Simulation summary

1. Nb3Au (P4/mmm): r2SCAN B0 183 GPa
2. P8SeS3 (Cm): PET-MAD-S 1.6+D3(BJ) (machine-learned potential) B0 30 GPa
3. NbB4 (P63/mmc): HSE06 B0 263 GPa
4. tetragonal Zn₂SnSiP₄ (I4̄, No. 82): PET-MAD-S 1.6 (machine-learned potential) B0 73 GPa
5. CaAg4Zn2 (I4/mmm): MACE-MPA-0 (machine-learned potential) B0 61 GPa
6. cubic Mn₂RhIn (F4̄3m, No. 216): PET-OMat-S (machine-learned potential) (remark: not the ground state) B0 147 GPa
7. monoclinic Ta₂MoCN₂ (Pm, No. 6): MACE-MPA-0 (machine-learned potential) (remark: doubtful: it relaxed to a cell whose proportions differ from the given one's by over 8%) B0 262 GPa
8. tetragonal Zr₆Ti₄AgAu (I4/mmm, No. 139): EAM (force field) B0 109 GPa
9. Sr2CuAgAl4Si2 (C2): PET-OMat-S (machine-learned potential) B0 64 GPa
10. cubic BaSrAuAs (F4̄3m, No. 216): MACE-MPA-0 (machine-learned potential) B0 32 GPa
11. tetragonal Zn₂SiTe₄ (I4̄2m, No. 121): PBEsol B0 33 GPa
12. rhombohedral ZrTi₂VN₄ (R3m, No. 160): PBEsol B0 295 GPa
13. monoclinic MgGa₂Se₂Te₂ (C2, No. 5): MACE-MPA-0 (machine-learned potential) B0 32 GPa
14. orthorhombic MoNb₂Al₉ (Fmmm, No. 69): PBEsol B0 138 GPa
15. In2S2Se (Cc): PBEsol B0 22 GPa
16. Cs2SnCl2I2 (I4/mmm): LDA B0 20 GPa